- D019 WIr3 in P63/mmc: r²SCAN + Boltzmann transport with electron-phonon scattering (remark: this method missed its lab check on Hall coefficients for a constant mean free path) ordinary RH at 295 K (H ∥ a, low-field limit, negative if electron-like) 3.31 ×10⁻¹⁰ m³/C, ordinary Hall coefficient R0 in the low-field limit (T = 295 K, H ∥ c, negative for electrons) 6.88 ×10⁻¹⁰ m³/C, directionally averaged low-field Hall coefficient R0 at T = 295 K 4.50 ×10⁻¹⁰ m³/C, μ_Hall (295 K, e-ph scattering only, from direction-averaged quantities) 25 cm²/Vs
- strontium platinum germanide SrPtGe3 in I4mm, tetragonal, geometry optimized at the r²SCAN level: PBEsol + Boltzmann transport with a constant mean free path (remark: the same calculation in r2SCAN missed its lab check) ordinary RH at 295 K (H ∥ a, low-field limit, negative if electron-like) 0.377 ×10⁻¹⁰ m³/C, ordinary Hall coefficient R0 in the low-field limit (T = 295 K, H ∥ c, negative for electrons) 4.51 ×10⁻¹⁰ m³/C, directionally averaged low-field Hall coefficient R0 at T = 295 K 1.75 ×10⁻¹⁰ m³/C
- zirconium palladium silicide ZrPdSi in Pnma, orthorhombic, r²SCAN geometry, b < a < c setting: r²SCAN + Boltzmann transport with a constant mean free path (remark: this method missed its lab check; the bands' parts of the mean Hall coefficient nearly cancel, so unequal scattering could change even its sign) ordinary RH at 295 K (H ∥ a, low-field limit, negative if electron-like) -196 ×10⁻¹⁰ m³/C, initial slope dρ_H/dB of the ordinary Hall resistivity for B ∥ b at 295 K (negative if electron-like) 79.3 ×10⁻¹⁰ m³/C, ordinary Hall coefficient R0 in the low-field limit (T = 295 K, H ∥ c, negative for electrons) 60.6 ×10⁻¹⁰ m³/C, directionally averaged low-field Hall coefficient R0 at T = 295 K -18.8 ×10⁻¹⁰ m³/C
- La2C2Cl in C2/c, r2SCAN structure, axes b < c < a: r²SCAN + Boltzmann transport with a constant relaxation time (remark: this method missed its lab check on Hall coefficients for a constant mean free path; the mean Hall coefficient's sign depends on the scattering that is assumed; so anisotropic that a polycrystal's value can lie far from the mean; numerically unsure, as it hardly conducts in one direction) directionally averaged low-field Hall coefficient R0 at T = 295 K -7.41 ×10⁻¹⁰ m³/C
- YMg4Cu intermetallic in Cmmm, orthorhombic, at the r2SCAN equilibrium geometry, lattice constants ordered c < a < b: r²SCAN + Boltzmann transport with a constant mean free path (remark: this method missed its lab check; a component's sign depends on the scattering that is assumed; the bands' parts of the mean Hall coefficient nearly cancel, so unequal scattering could change even its sign; so anisotropic that a polycrystal's value can lie far from the mean) ordinary RH at 295 K (H ∥ a, low-field limit, negative if electron-like) -0.460 ×10⁻¹⁰ m³/C, initial slope dρ_H/dB of the ordinary Hall resistivity for B ∥ b at 295 K (negative if electron-like) -0.075 ×10⁻¹⁰ m³/C, ordinary Hall coefficient R0 in the low-field limit (T = 295 K, H ∥ c, negative for electrons) -3.48 ×10⁻¹⁰ m³/C, directionally averaged low-field Hall coefficient R0 at T = 295 K -1.34 ×10⁻¹⁰ m³/C
- tantalum nickel telluride TaNiTe2 in Pmna, orthorhombic, r2SCAN-relaxed structure, c < b < a: r²SCAN + Boltzmann transport with a constant mean free path (remark: this method missed its lab check; without dispersion, so weakly bound layers or chains may lie too far apart; the bands' parts of the mean Hall coefficient nearly cancel, so unequal scattering could change even its sign; so anisotropic that a polycrystal's value can lie far from the mean) ordinary RH at 295 K (H ∥ a, low-field limit, negative if electron-like) -10.2 ×10⁻¹⁰ m³/C, initial slope dρ_H/dB of the ordinary Hall resistivity for B ∥ b at 295 K (negative if electron-like) 11.1 ×10⁻¹⁰ m³/C, ordinary Hall coefficient R0 in the low-field limit (T = 295 K, H ∥ c, negative for electrons) -14.9 ×10⁻¹⁰ m³/C, directionally averaged low-field Hall coefficient R0 at T = 295 K -4.63 ×10⁻¹⁰ m³/C
- CrB-type AlZr in Cmcm, orthorhombic, r²SCAN meta-GGA geometry, axes labelled b, c, a from longest to shortest: PBEsol + Boltzmann transport with a constant relaxation time (remark: the same calculation in r2SCAN missed its lab check on Hall coefficients for a constant mean free path; so anisotropic that a polycrystal's value can lie far from the mean) ordinary RH at 295 K (H ∥ a, low-field limit, negative if electron-like) 11.9 ×10⁻¹⁰ m³/C, initial slope dρ_H/dB of the ordinary Hall resistivity for B ∥ b at 295 K (negative if electron-like) 0.603 ×10⁻¹⁰ m³/C, ordinary Hall coefficient R0 in the low-field limit (T = 295 K, H ∥ c, negative for electrons) 0.839 ×10⁻¹⁰ m³/C, directionally averaged low-field Hall coefficient R0 at T = 295 K 4.43 ×10⁻¹⁰ m³/C
- SrAuCd intermetallic in Pnma, orthorhombic, r²SCAN geometry, b < a < c setting: PBEsol + Boltzmann transport with a constant mean free path (remark: the same calculation in r2SCAN missed its lab check) ordinary RH at 295 K (H ∥ a, low-field limit, negative if electron-like) 4.40 ×10⁻¹⁰ m³/C, initial slope dρ_H/dB of the ordinary Hall resistivity for B ∥ b at 295 K (negative if electron-like) -2.17 ×10⁻¹⁰ m³/C, ordinary Hall coefficient R0 in the low-field limit (T = 295 K, H ∥ c, negative for electrons) 2.59 ×10⁻¹⁰ m³/C, directionally averaged low-field Hall coefficient R0 at T = 295 K 1.60 ×10⁻¹⁰ m³/C
- hafnium nickel silicide HfNiSi in Pnma, orthorhombic, r²SCAN geometry, b < a < c setting: PBEsol + Boltzmann transport with a constant relaxation time (remark: the same calculation in r2SCAN missed its lab check on Hall coefficients for a constant mean free path; a component's sign depends on the scattering that is assumed) ordinary RH at 295 K (H ∥ a, low-field limit, negative if electron-like) -121 ×10⁻¹⁰ m³/C, initial slope dρ_H/dB of the ordinary Hall resistivity for B ∥ b at 295 K (negative if electron-like) 16.8 ×10⁻¹⁰ m³/C, ordinary Hall coefficient R0 in the low-field limit (T = 295 K, H ∥ c, negative for electrons) 80.8 ×10⁻¹⁰ m³/C, directionally averaged low-field Hall coefficient R0 at T = 295 K -7.76 ×10⁻¹⁰ m³/C
- niobium nickel telluride NbNiTe5 in Cmcm, orthorhombic, relaxed using the r2SCAN functional, a the shortest axis and c the longest: HSE06 + Boltzmann transport with a constant mean free path (remark: the same calculation in r2SCAN missed its lab check; without dispersion, so weakly bound layers or chains may lie too far apart; a component's sign depends on the scattering that is assumed; so anisotropic that a polycrystal's value can lie far from the mean) ordinary RH at 295 K (H ∥ a, low-field limit, negative if electron-like) -36.5 ×10⁻¹⁰ m³/C, initial slope dρ_H/dB of the ordinary Hall resistivity for B ∥ b at 295 K (negative if electron-like) 4.03 ×10⁻¹⁰ m³/C, ordinary Hall coefficient R0 in the low-field limit (T = 295 K, H ∥ c, negative for electrons) 3.60 ×10⁻¹⁰ m³/C, directionally averaged low-field Hall coefficient R0 at T = 295 K -9.62 ×10⁻¹⁰ m³/C
- LaCuGe2 in Cmcm, r2SCAN structure, axes c < a < b: PBEsol + Boltzmann transport with a constant relaxation time (remark: the same calculation in r2SCAN missed its lab check on Hall coefficients for a constant mean free path; the mean Hall coefficient's sign depends on the scattering that is assumed; so anisotropic that a polycrystal's value can lie far from the mean) ordinary RH at 295 K (H ∥ a, low-field limit, negative if electron-like) 5.28 ×10⁻¹⁰ m³/C, initial slope dρ_H/dB of the ordinary Hall resistivity for B ∥ b at 295 K (negative if electron-like) 1.14 ×10⁻¹⁰ m³/C, ordinary Hall coefficient R0 in the low-field limit (T = 295 K, H ∥ c, negative for electrons) -1.67 ×10⁻¹⁰ m³/C, directionally averaged low-field Hall coefficient R0 at T = 295 K 1.58 ×10⁻¹⁰ m³/C
- YAu3 in Pmmn, r2SCAN structure, axes a < c < b: r²SCAN + spin-orbit coupling + Boltzmann transport with a constant mean free path (remark: the same calculation in r2SCAN missed its lab check; the mean Hall coefficient's sign depends on the scattering that is assumed) ordinary RH at 295 K (H ∥ a, low-field limit, negative if electron-like) -1.75 ×10⁻¹⁰ m³/C, initial slope dρ_H/dB of the ordinary Hall resistivity for B ∥ b at 295 K (negative if electron-like) 0.494 ×10⁻¹⁰ m³/C, ordinary Hall coefficient R0 in the low-field limit (T = 295 K, H ∥ c, negative for electrons) 3.67 ×10⁻¹⁰ m³/C, directionally averaged low-field Hall coefficient R0 at T = 295 K 0.805 ×10⁻¹⁰ m³/C
- BaAg5 in P6/mmm, r2SCAN structure: r²SCAN + spin-orbit coupling + Boltzmann transport with a constant relaxation time (remark: the same calculation in r2SCAN missed its lab check on Hall coefficients for a constant mean free path; a component's sign depends on the scattering that is assumed; so anisotropic that a polycrystal's value can lie far from the mean) ordinary RH at 295 K (H ∥ a, low-field limit, negative if electron-like) 0.413 ×10⁻¹⁰ m³/C, ordinary Hall coefficient R0 in the low-field limit (T = 295 K, H ∥ c, negative for electrons) -4.04 ×10⁻¹⁰ m³/C, directionally averaged low-field Hall coefficient R0 at T = 295 K -1.07 ×10⁻¹⁰ m³/C
- La3B2N4 in Immm, r2SCAN structure, axes a < b < c: HSE06 + Boltzmann transport with a constant mean free path (remark: the same calculation in r2SCAN missed its lab check; a component's sign depends on the scattering that is assumed; so anisotropic that a polycrystal's value can lie far from the mean) ordinary RH at 295 K (H ∥ a, low-field limit, negative if electron-like) -24.4 ×10⁻¹⁰ m³/C, initial slope dρ_H/dB of the ordinary Hall resistivity for B ∥ b at 295 K (negative if electron-like) 7.32 ×10⁻¹⁰ m³/C, ordinary Hall coefficient R0 in the low-field limit (T = 295 K, H ∥ c, negative for electrons) 3.72 ×10⁻¹⁰ m³/C, directionally averaged low-field Hall coefficient R0 at T = 295 K -4.46 ×10⁻¹⁰ m³/C
- hexagonal HfPRu, geometry optimized at the r²SCAN level: LAK + Boltzmann transport with a constant relaxation time (remark: the same calculation in r2SCAN missed its lab check on Hall coefficients for a constant mean free path; a component's sign depends on the scattering that is assumed; so anisotropic that a polycrystal's value can lie far from the mean) ordinary RH at 295 K (H ∥ a, low-field limit, negative if electron-like) -0.406 ×10⁻¹⁰ m³/C, ordinary Hall coefficient R0 in the low-field limit (T = 295 K, H ∥ c, negative for electrons) 17.2 ×10⁻¹⁰ m³/C, directionally averaged low-field Hall coefficient R0 at T = 295 K 5.47 ×10⁻¹⁰ m³/C
- lacunar spinel GaSe8Ta4, geometry optimized at the r²SCAN level: HSE06 + Boltzmann transport with a constant relaxation time (remark: the same calculation in r2SCAN missed its lab check on Hall coefficients for a constant mean free path) ordinary low-field Hall coefficient RH at 295 K (negative for electrons) -20.1 ×10⁻¹⁰ m³/C